Simulation summary

Mg1 Se2 Zn1 [Pna2$_1$, orthorhombic], (1 1 0) surface, 10.7 Å film by r2SCAN+rVV10 -> E$_{vac}$ − E$_{CBM}$ 3.4 eV
Sn [P63/mmc], (0001) surface, 3.8 Å film, hydrogen-capped by GGA-PBEsol -> E$_{vac}$ − E$_{CBM}$ 4.3 eV
Cd1 Ge1 K2 Se4 [I-42m, tetragonal], (1 0 0) surface, 4.0 Å film by HSE -> E$_{vac}$ − E$_{CBM}$ 3.1 eV
Cu1 Rb2 S4 V1 [Fddd, orthorhombic], (0 1 0) surface, 13.2 Å film by HSE12s -> E$_{vac}$ − E$_{CBM}$ 3.1 eV
hexagonal BaBr2 [P-62m], (10-10) surface, 14.6 Å film by vdW-DF-cx -> E$_{vac}$ − E$_{CBM}$ 2.3 eV
H1 La1 O1 [F-43m, cubic], (1 1 0) surface, 6.0 Å film by LDA -> E$_{vac}$ − E$_{CBM}$ 1.8 eV
H1 I1 Sr1, Se incorporated on the I sublattice in a sheet, 1 in 8 by GGA-PBEsol -> E$_{vac}$ − E$_{CBM}$ 5.7 eV
double perovskite La$_2$ZnTiO$_6$, (0 1 0) surface, 5.6 Å film by r2SCAN+rVV10 -> E$_{vac}$ − E$_{CBM}$ 1.9 eV
cotunnite PbCl$_2$, (0 0 1) surface, 19.9 Å film by TASK -> E$_{vac}$ − E$_{CBM}$ 3.2 eV
Bi1 La2 N1 [P4/nmm, tetragonal], (1 0 0) surface, 9.5 Å film by r²SCAN -> E$_{vac}$ − E$_{CBM}$ 2.3 eV
Ag1 Cd2 Ga1 S4 [I-42m, tetragonal], (1 0 0) surface, 11.5 Å film by GGA-PBEsol -> E$_{vac}$ − E$_{CBM}$ 5.0 eV
AlSiP3 [Pnma], (001) surface, 9.1 Å film by SOGGA -> E$_{vac}$ − E$_{CBM}$ 4.9 eV
Al3 As3 Ga2 Sb2 [Imm2, orthorhombic], (1 0 0) surface, 8.3 Å film by HSE -> E$_{vac}$ − E$_{CBM}$ 3.9 eV
Zn2AlNO2 [Cmc21], (100) surface, 14.2 Å film by r2SCAN+D3(BJ)-ATM -> E$_{vac}$ − E$_{CBM}$ 3.4 eV
Li1 O1 [Pnma, orthorhombic], (0 0 1) surface, 6.2 Å film by r2SCAN+rVV10 -> E$_{vac}$ − E$_{CBM}$ 1.9 eV
Ag1 Co1 F4 [Cmmm, orthorhombic], (0 1 0) surface, 14.5 Å film by PBEsol+U (remark: not the ground state) -> E$_{vac}$ − E$_{CBM}$ 6.3 eV